First-principles data

Task: estimate the BEEF-vdW on rescaled rev-vdW-DF2 geometries result for a layer of atomic O on the Ni/Si-terminated NiSi(111) surface (axes b < a < c, 5.2 O atoms/nm²) (remark: the same calculation in rev-vdW-DF2 missed its lab check on pure metals; the layer reconstructs the surface, and other reconstructions may be lower).
Answer: mean adsorption energy per O atom (O taken from gaseous H2O minus H2, negative if exothermic) -1.05 eV

Q: What does r²SCAN give for Y-doped layered hexagonal AlN (16.7% of cation sites, layers held flat) (clamped to the wurtzite phase's (0001) plane at -3% biaxial strain, one quasi-random Al40Y8N48 cell) (remark: not checked against measurements)?
A: The unit-cell parameter a is 3.131 Å and the lattice parameter c is 5.603 Å.

Task: estimate the optB88-vdW//rev-vdW-DF2 result for NH3* dissociation to NH2* and H* on the PhEt-covered Ru(0001) surface (1.3 PhEt/nm²) (1.59 nm² cell, PhEt: ethylbenzene) (remark: not checked against measurements).
Answer: reaction energy at infinite separation of the adsorbed species -0.13 eV

Q: What does rev-vdW-DF2//r2SCAN+rVV10 give for the reaction Hf(HCOO)3* + Cl* + HCOOH(g) → Hf(HCOO)4* + HCl(g) at a top Hf atom (originally bonded to 4 O and 3 Cl) on Cl-terminated (-111) surface of monoclinic HfO2 with 9.2 Cl atoms per nm² (1.31 nm² cell) (remark: not checked against measurements; includes the strain of a crowded layer; may include a rearrangement of the surface)?
A: The ΔE_uptake of the ligand is -0.76 eV.

Task: estimate the r2SCAN on r2SCAN+rVV10 geometries result for a proton bound to O at the 180° domain wall on (010) in polar orthorhombic (Pca21) HfO2 (with the tetragonal pattern kept and the polar layers in register, charge +1, defect at (0.25, 0.75, 0.25) of the non-polar parent's cell, 3-fold O site, one defect per 53 Å² of wall) (remark: not checked against measurements; the proton changes its anion as the wall passes; uncorrected for its images' field, which can attract the wall).
Answer: absolute value of the defect energy difference between the two domains 0.008 eV

Task: estimate the TASK result for H interstitial near the m-HfO2(001)/a-SiO2 interface (3.4 Å into the amorphous SiO2 from interface 2, bonded to 1 O at charge +1, bonded to 1 Si at charge -1) (remark: one site in one model; its depth differs with its charge; the same calculation in HSE06 missed its lab check).
Answer: thermodynamic transition level ε(+1/-1) referenced to the valence band maximum of monoclinic HfO2 3.60 eV

Q: What does LAK on r2SCAN geometries give for a Zn atom (bonded to 4 O; 3.74 Å from the defect) at interstitial H (charge +1; as a hydroxyl; nearest metals Zn at 2.3 Å, In at 2.6 Å, In at 2.7 Å, In at 2.8 Å and In at 2.9 Å) in amorphous In-Ga-Zn-O (In:Ga:Zn = 5:1:3) (remark: such values missed their lab check; a learned potential made the glass; the sign means little, as η is near 1)?
A: The ⁶⁷Zn quadrupolar coupling constant C_Q is 24.2 MHz.

Task: estimate the harmonic transition-state theory on rev-vdW-DF2 result for the reaction step from Zn(C2H5)2* and MoO2Br2* to Zn(C2H5)2Br* and MoO2Br* on the Mo(110) facet (remark: this method missed its lab check on barriers; no saddle, and the path may rise further; a reactant or product has no intact minimum).
Answer: common logarithm of the rate constant of the forward reaction in s⁻¹ per site, at 200 °C and unit coverages 3.7, common logarithm of the rate constant of the forward reaction in s⁻¹ per site, at 300 °C and unit coverages 5.1 and common logarithm of the rate constant of the forward reaction in s⁻¹ per site, at 400 °C and unit coverages 6.1

Q: What does rev-vdW-DF2 give for the reaction CH3CH* → CH3* + CH* on Cu(111)?
A: The carbon–carbon distance in the transition structure (bond being broken) is 2.23 Å, the ν‡ (magnitude of the imaginary frequency, fixed slab) is 245 1/cm, the net QTAIM charge on the adsorbate in the transition state is -0.54 e and the ZPE correction to E_a,fwd is -0.05 eV.

Task: estimate the r²SCAN result for oxygen vacancy near the a-Al2O3/a-InGaZnO4 interface (1.6 Å into the amorphous InGaZnO4 from interface 2, at a site bonded to 2 In + 2 Zn) (remark: one site in one model; a metastable level in HSE06; the glass itself may hold the carrier; includes a wider rearrangement of the stack; the same calculation in HSE06 missed its lab check).
Answer: ε(+1/0) − E_VBM, a-InGaZnO4 1.41 eV

Q: What does r²SCAN give for a freestanding (100) thin film (t = 0.49 nm) of Ni2Si (dinickel silicide) [Pnma, orthorhombic] (12 atomic layers, both faces Ni-terminated and cut 0.63 Å above the next Ni layer)?
A: The density of states at the Fermi level is 0.749 states/(eV atom).

Q: What does B2GP-PLYP-D3(BJ)//ωB97X-D3(BJ) give for the gas-phase dissociative ionization e⁻ + RhCp(thf) → RhCp + THF⁺ + 2 e⁻ (thf: tetrahydrofuran) (remark: not checked against measurements)?
A: The 0 K thermochemical threshold energy is 10.17 eV.

Task: estimate the LAK on r2SCAN geometries result for a Ga atom (bonded to 4 O; 3.70 Å from the defect) at interstitial H (charge +1; as a hydroxyl; nearest metals Ga at 2.4 Å, In at 2.5 Å, Zn at 2.6 Å, In at 2.6 Å and Zn at 3.0 Å) in amorphous In-Ga-Zn-O (In:Ga:Zn = 2:1:1) (remark: such values missed their lab check; a learned potential made the glass).
Answer: ⁷¹Ga C_Q 17.4 MHz

Q: What does r²SCAN give for an In atom (bonded to 5 O; 3.67 Å from the defect) at interstitial H (charge -1; as a hydroxyl; nearest metals Zn at 2.5 Å, In at 2.9 Å, Ga at 3.3 Å, Ga at 3.4 Å and Zn at 3.6 Å) in a-InGaZnO4 at a low density of 4.75 g/cm³ (remark: not checked against measurements; a learned potential made the glass; it may ionize in a larger cell; metals trap two of the electrons, and in HSE06 such forms are almost never as stable as charge +1; without the cell's charged background, about 0.2 eV higher per unit of positive charge; with the core hole its sign may differ)?
A: The initial-state In 1s core-level shift (CLS) from the mean In binding energy in the defect-free film is 0.06 eV and the In 1s BE shift (initial state only, same atom, defective minus pristine) is -0.08 eV.

Q: What does ωB97X-D3(BJ) give for the gas-phase reaction Si(CH3)2(N(CH3)2)2 + Si(OH)2(OSiH3)2 → Si(CH3)2(N(CH3)2)(OSi(OH)(OSiH3)2) + HN(CH3)2 (second reactant: a molecular model of a geminal silanol; surface modeled: silica)?
A: The ΔS‡ (298 K, 1 bar, singlet path, vs. separated reactants) is -238.1 J/(mol K) and the zero-point energy correction to the activation enthalpy from separated reactants (singlet pathway) is 16.8 kJ mol⁻¹.

Task: estimate the transition-state theory on rev-vdW-DF2//r2SCAN+rVV10 result for RuO4 adsorbed on Si(100)-(2×1) with two H per dimer, one on each dimer atom (1.18 nm² cell, gas at 10 Pa) (remark: not checked against measurements; a lower, reacted state exists; an electron probably moves on adsorption).
Answer: log10 θ_mol,eq (fractional, non-reactive) at 250 °C -8.7

Q: What does B2GP-PLYP-D3(BJ)//ωB97X-D3(BJ) give for the gas-phase dissociative ionization e⁻ + BMe2(NMe3) → BMe2 + NMe3⁺ + 2 e⁻ (remark: not checked against measurements)?
A: The 0 K thermochemical threshold energy is 8.70 eV.

Task: estimate the CCSD(T)//PBE0-D3(BJ) result for the gas-phase reaction Si2H6 → SiH(SiH3) + H2.
Answer: ΔH(298 K) of reaction 233.0 kJ mol⁻¹

Q: What does r2SCAN+rVV10 on r2SCAN geometries give for an extra Ca atom in amorphous SiOₓ with x = 1.5 (mean over cells' lowest sites) (remark: not checked against measurements; the glass is a bond-switching model; charge or spin leaves the guest in some cells)?
A: The (2+/+) level relative to the valence band maximum is 1.48 eV and the (+/0) level relative to the valence band maximum is 1.81 eV.

Q: What does r2SCAN on r2SCAN+rVV10 geometries give for the reaction Si-C + NH3 → Si-NH2 + H-C of one molecule with one Si-C bond in organosilicate glass (SiCOH) with CH2 as a quarter of its bridges (modelled as Si32C16O48H32) (at one 1.87 Å bond picked as typical, with the attacked Si bonded to 2 O and 2 C, and the leaving C to 2 H and 2 Si at angles of 109°, 110° and 111° to the bond) (remark: barely checked against measurements; the glass is a bond-switching model; probably about 0.2 eV too low, to judge by coupled cluster on molecules)?
A: The energy of the transition state with respect to the separated reactants (free molecule and glass) is 2.45 eV and the E_a (from the molecule's lowest state next to the bond) is 2.71 eV.

Task: estimate the scalar-relativistic r2SCAN result for the Ge–Hf pair (neutral atoms, isolated) (lowest electronic state found, spin-unrestricted).
Answer: N_α − N_β at R = 0.35 Å 2, N_α − N_β at R = 0.4 Å 0.00, N_α − N_β at R = 0.45 Å 0.00, N_α − N_β at R = 0.5 Å 0.00, N_α − N_β at R = 0.6 Å 2 and N_α − N_β at R = 0.7 Å 2

Q: What does harmonic transition-state theory on r2SCAN+rVV10//rev-vdW-DF2 give for the reaction CHNH2* → CHNH* + H* on Si-terminated tetragonal MoSi2(112) (remark: the same calculation in rev-vdW-DF2 missed its lab check on barriers; the surface itself rearranges)?
A: The log10(k_1/s⁻¹), forward step, T = 200 °C is 3.3, the log10(k_1/s⁻¹), forward step, T = 300 °C is 4.9 and the log10(k_1/s⁻¹), forward step, T = 400 °C is 6.0.

Q: What does r²SCAN give for La on C's site in 4H-SiC [P63mc] (4H polytype, hexagonal (h) C site, charge -1, La relaxed off the site)?
A: The La–Si distance (4th nearest Si among the neighbors of La and of its original site) is 2.73 Å, the radial force constant for the 4th shortest La–Si contact (counting Si atoms neighbouring La or its unrelaxed site) is 10.1 eV/Å², the La–C distance (3rd to 4th nearest C among the neighbors of La and of its initial site) is 2.75 Å and the stretching constant k(La–C) for the 3rd–4th nearest C among atoms neighboring La or its starting site is 1.1 eV/Å².

Task: estimate the PBEsol (partly with r2SCAN force constants) + T-matrix and Boltzmann transport result for a Hf dopant on a Ga site in GaP (gallium phosphide) (charge +1, no free-carrier scattering, 1e20 defects/cm³) (remark: the same calculation in r2SCAN missed its lab check on dopants that give free carriers; the defect's scattering is probably a little low; from a small supercell, whose images affect the defect strongly).
Answer: relative decrease in lattice thermal conductivity κ_L at room temperature 71 % and 300 K thermal resistivity rise due to defects 25 m K/kW